First-principles data

The H-F pair (Hᵢ–F_O) in zirconium orthosilicate in I4₁/amd, no. 141 (charge +1, spin 1/2, about C1 symmetry, nucleus: H with 1 O at 0.99 Å, part of the defect, 2.83 Å from the atom with the most spin) was studied in HSE06 (remark: this charge is never the stable one), where its A_iso(¹H) equals 5.64 MHz, its ¹H anisotropic hyperfine constant b (A∥ = a + 2b) equals 2.94 MHz, its site spin magnetisation (Voronoi-cell integration) equals 0.005 electrons and its spin-up minus spin-down s occupation in the atom's PAW sphere equals 0.001 electrons. Li on Ga's site next to interstitial H in wurtzite GaN in P63mc (charge 0, spin 1/2, about Cs symmetry, nucleus: H with 1 N at 1.01 Å and 1 Li at 1.90 Å, part of the defect, 2.82 Å from the atom with the most spin) was studied in PBEsol on HSE06 geometries, where its A_iso(¹H) equals -0.35 MHz, its ¹H anisotropic hyperfine constant b (A∥ = a + 2b) equals 1.72 MHz and its site spin magnetisation (Voronoi-cell integration) equals 0.001 electrons. The H-Sn pair (Hᵢ–Sn_Ge) in zinc-blende SiGe in F4̄3m, no. 216 (an ordered alloy, charge 0, spin 1/2, about C3v symmetry, nucleus: H with 1 Si at 1.56 Å, part of the defect, 4.41 Å from the atom with the most spin) was studied in PBEsol on HSE06 geometries (remark: this charge is never the stable one; sensitive to the k-mesh; rough, as it's sensitive to the k-mesh), where its A_iso(¹H) equals 35.2 MHz and its ¹H anisotropic hyperfine constant b (A∥ = a + 2b) equals 0.09 MHz. Within r2SCAN on HSE06 geometries, the H-Hf pair (Hᵢ–Hf_Al) in wurtzite aluminum nitride in P6₃mc, no. 186 (charge +1, spin 1/2, about Cs symmetry, nucleus: H with 2 Al at 2.00 to 2.01 Å, 4 N at 2.04 to 2.29 Å and 1 Hf at 2.08 Å, part of the defect and with the most spin) (remark: this charge is never the stable one) is found to have an A_iso(¹H) of 1028 MHz, a ¹H anisotropic hyperfine constant b (A∥ = a + 2b) of 3.91 MHz and a site spin magnetisation (Voronoi-cell integration) of 0.482 electrons. Within PBEsol on HSE06 geometries, the H-Al pair (Hᵢ–Al_La) in hexagonal lanthana (charge 0, spin 1/2, about C1 symmetry, nucleus: H with 1 O at 0.98 Å and 3 La at 2.69 to 2.92 Å, part of the defect, 2.69 Å from the atom with the most spin) (remark: this charge is never the stable one; the cell is far too small for this state) is found to have an A_iso(¹H) of 0.20 MHz, a ¹H anisotropic hyperfine constant b (A∥ = a + 2b) of 0.73 MHz and a site spin magnetisation (Voronoi-cell integration) of 0.003 electrons. Within r2SCAN on HSE06 geometries, the H-Sc pair (Hᵢ–Sc_Hf) in HZO in Pc, no. 7 (polar orthorhombic phase, Hf and Zr in alternate (001) planes, charge +1, spin 1/2, about C1 symmetry, nucleus: H with 1 O at 0.98 Å, 1 Sc at 2.28 Å and 1 Zr at 2.49 Å, part of the defect, 3.14 Å from the atom with the most spin) is found to have an A_iso(¹H) of -0.31 MHz, a ¹H anisotropic hyperfine constant b (A∥ = a + 2b) of 1.75 MHz and a site spin magnetisation (Voronoi-cell integration) of 0.000 electrons. Within DD-PBE0 on HSE06 geometries, the H-S pair (Hᵢ–S_C) in carbon in Fd3̄m, no. 227 (charge 0, spin 1/2, about Cs symmetry, nucleus: H with 1 S at 1.28 Å, part of the defect, 1.28 Å from the atom with the most spin) is found to have an A_iso(¹H) of -6.27 MHz, a ¹H anisotropic hyperfine constant b (A∥ = a + 2b) of 5.28 MHz and a site spin magnetisation (Voronoi-cell integration) of 0.017 electrons. Within PBEsol on HSE06 geometries, the H-S pair (Hᵢ–S_O) in alpha-quartz silicon dioxide in P3₂21, no. 154 (charge 0, spin 1/2, about C1 symmetry, nucleus: H with 1 S at 2.21 Å, 3 O at 2.40 to 2.48 Å and 1 Si at 2.53 Å, part of the defect and with the most spin) (remark: this charge is never the stable one) is found to have an A_iso(¹H) of 1149 MHz, a ¹H anisotropic hyperfine constant b (A∥ = a + 2b) of -3.15 MHz and a site spin magnetisation (Voronoi-cell integration) of 0.675 electrons.